Simulation summary

When Ga3Al5PAs7 in Pm is calculated with HLE17, the directionally averaged hole effective mass (harmonic mean) is 0.235 mₑ.
We ran rev-vdW-DF2 on carbonyl sulphide in No. 160 (+1% biaxial strain in the (10-10) plane) (remark: doubtful) and found that its directionally averaged hole effective mass (harmonic mean) is 3.655 mₑ.
We ran HLE17 on silicon(IV) oxide in No. 19 (+1% biaxial strain in the (001) plane) and found that its directionally averaged hole effective mass (harmonic mean) is 2.012 mₑ.
We ran TASK on CsMg2Hg2As3 in No. 47 and found that its directionally averaged hole effective mass (harmonic mean) is 0.449 mₑ.
When ordered Mg0.4Zn0.6Te in No. 44 is calculated with DFT (PBEsol), the directionally averaged hole effective mass (harmonic mean) is 0.266 mₑ.
When ZrSnSe2S2 in No. 81 (at 3 GPa) is calculated with rSCAN (remark: doubtful), the directionally averaged hole effective mass (harmonic mean) is 1.089 mₑ.
We ran r2SCAN meta-GGA on NaAuCl4 in No. 15 (remark: doubtful) and found that its directionally averaged hole effective mass (harmonic mean) is 2.317 mₑ.
We ran DFT (PBEsol) on SnGeO3 in No. 63 (remark: doubtful) and found that its directionally averaged hole effective mass (harmonic mean) is 0.497 mₑ.
When YHBrI in P-3m1 is calculated with r2SCAN+D3(BJ), the directionally averaged hole effective mass (harmonic mean) is 1.070 mₑ, the modulus of rigidity (Hill average) is 16.64 GPa, the aggregate Young's modulus Y (VRH) is 41.51 GPa, the elastic stiffness c11 is 93.67 GPa and the elastic stiffness c12 is 22.93 GPa.
When NaHgN3O6 in R3 is calculated with DFT (PBEsol) (remark: doubtful), the directionally averaged hole effective mass (harmonic mean) is 2.067 mₑ.
When SrZrSe3 in Pnma (+1% uniaxial strain along [001]) is calculated with r2SCAN meta-GGA, the directionally averaged hole effective mass (harmonic mean) is 0.417 mₑ, the strain energy E_s is 0.448 meV per atom and the applied uniaxial stress (σ > 0 for tension) is 0.568 GPa.
We ran DFT-LDA on BeMnS2 in No. 122 and found that its directionally averaged hole effective mass (harmonic mean) is 1.233 mₑ and its largest atomic spin magnetic moment is 3.574 μB.
When yttrium oxide iodide in No. 166 is calculated with DFT-LDA, the directionally averaged hole effective mass (harmonic mean) is 0.688 mₑ.
When Ag2PbHfO4 in P-6m2 is calculated with r2SCAN meta-GGA, the directionally averaged hole effective mass (harmonic mean) is 0.630 mₑ.
We ran r2SCAN meta-GGA on BeCuGaTe3 in No. 9 and found that its directionally averaged hole effective mass (harmonic mean) is 0.271 mₑ.
When C2H6N10O2 in No. 2 (+1% biaxial strain in the (001) plane) is calculated with TASK (remark: doubtful), the directionally averaged hole effective mass (harmonic mean) is 5.809 mₑ.
We ran vdW-DF-C09 on Li4CuCl5 in No. 160 and found that its directionally averaged hole effective mass (harmonic mean) is 1.783 mₑ.
When α-oxygen in No. 12 (at 4.5 GPa) is calculated with mBJ (remark: doubtful), the directionally averaged hole effective mass (harmonic mean) is 5.284 mₑ.
We ran DFT (PBEsol) on Cs2PbZn2S4 in C2/m and found that its directionally averaged hole effective mass (harmonic mean) is 1.124 mₑ, its modulus of rigidity (Hill average) is 18.31 GPa, its aggregate Young's modulus Y (VRH) is 45.91 GPa, its median optical excitation energy is 5.040 eV and its Poisson's ratio (Voigt–Reuss–Hill average) is 0.254.
We ran SCAN on Cs2Te3 in No. 36 (-2% uniaxial strain along [100]) and found that its directionally averaged hole effective mass (harmonic mean) is 1.175 mₑ.
We ran rev-vdW-DF2 on C2HgN2 in I-42d (remark: doubtful: it relaxed to a cell whose proportions differ from the given one's by over 8%) and found that its directionally averaged hole effective mass (harmonic mean) is 2.137 mₑ.
When PCl2 in No. 2 is calculated with rev-vdW-DF2, the directionally averaged hole effective mass (harmonic mean) is 1.291 mₑ.
We ran DFT (PBEsol) on Al4PAsSb2 in Cm and found that its directionally averaged hole effective mass (harmonic mean) is 0.222 mₑ.
We ran DFT (PBEsol) on ordered AlAs0.75Sb0.25 in No. 160 (+2% uniaxial strain along [0001]) and found that its directionally averaged hole effective mass (harmonic mean) is 0.241 mₑ, its strain energy E_s is 3.420 meV per atom and its applied uniaxial stress (σ > 0 for tension) is 2.281 GPa.
When C4H4N6S2 in C2/c (at 2 GPa) is calculated with r2SCAN+D3(BJ) (remark: doubtful), the directionally averaged hole effective mass (harmonic mean) is 2.346 mₑ.
When Al2LiAgO4 in No. 187 is calculated with r2SCAN meta-GGA (remark: doubtful), the directionally averaged hole effective mass (harmonic mean) is 2.375 mₑ.
We ran r2SCAN meta-GGA on Na2Zn2SbAs in No. 115 (remark: doubtful: the gap is so narrow that the bands may be inverted) and found that its directionally averaged hole effective mass (harmonic mean) is 0.068 mₑ.
When scandium orthoniobate in No. 65 is calculated with DFT-LDA, the directionally averaged hole effective mass (harmonic mean) is 2.061 mₑ, the modulus of rigidity (Hill average) is 93.59 GPa, the aggregate Young's modulus Y (VRH) is 245.8 GPa, the Poisson's ratio (Voigt–Reuss–Hill average) is 0.313 and the v_L (polycrystal) is 8.415 km/s.
We ran r2SCAN meta-GGA on β-tin(II) selenide and found that its directionally averaged hole effective mass (harmonic mean) is 0.102 mₑ. In experiments on SnSe (orthorhombic, distorted NaCl, Pnma), the hole mass is 0.15 m_e.
When LiNbO3-type magnesium titanium trioxide in No. 161 (+0.75% uniaxial strain along [1-100]) is calculated with MGGAC, the directionally averaged hole effective mass (harmonic mean) is 2.022 mₑ.
We ran DFT (PBEsol) on Pb3Zn2CdS3Se3 in Cm and found that its directionally averaged hole effective mass (harmonic mean) is 0.698 mₑ.
We ran r2SCAN meta-GGA on Be2Cd3SSe4 in I-4m2 and found that its directionally averaged hole effective mass (harmonic mean) is 0.356 mₑ.